HCHO* → CH₂* + O* on Mo(110) precovered with 6.2 Br/nm², 1.12 nm² surface supercell | rev-vdW-DF2 | C–O distance in the transition state, breaking bond: 1.80 angstrom | imaginary frequency of the transition state (magnitude, rigid slab): 512 1/cm | Q_ads^TS (Bader, net): -1.17 e | ZPE correction to the forward barrier: -0.07 eV
surface reaction CH₂C(O)CHC(O)O_ads → CH₂C(O)CHCO_ads + O_ads on single-crystal Pt(111) | rev-vdW-DF2 | C–O distance in the transition state, breaking bond: 1.81 angstrom | imaginary frequency of the transition state (magnitude, rigid slab): 361 1/cm | Q_ads^TS (Bader, net): -0.79 e | ZPE correction to the forward barrier: -0.09 eV